Calculated properties

formula, system, method, remark, result
α-cristobalite SiO2(101) with 4.9 single silanols per nm², "reaction O-Hf(MeCp)2(OMe)* + H2S → O-Hf(MeCp)2(SH)* + MeOH (co-reactant's ligand exchange; following O-H* + Hf(MeCp)2Me(OMe) → O-Hf(MeCp)2(OMe)* + CH4; the grafted Hf is bonded to one O of the surface), 1.63 nm² cell", HSE06-D3(BJ)//r2SCAN+rVV10, not checked against measurements, "ΔE_ads before reaction (negative if bound) -0.51 eV; energy of the separated products relative to the separated reactants 0.02 eV; energy change from the separated reactants to the separated products, at the energetically preferred site found -0.03 eV; reaction energy from separated reactants to adsorbed products, before desorption -0.56 eV; E_des (product) 0.58 eV"
H-terminated Si(100)-(2×1) (one H per dimer atom), "etch step (*Si)2(*SiH)SnF + HF(g) → (*Si)(*SiH)SnF2 + *SiH (HF breaking the Sn-Si back bond; Sn in place of the reacting Si atom), periodic slab with a lateral area of 1.18 nm²", rev-vdW-DF2//r2SCAN+rVV10, not checked against measurements, energy of adsorption before reaction (negative = favourable) -0.59 eV; energy of reaction (infinitely separated reactants to product) -0.04 eV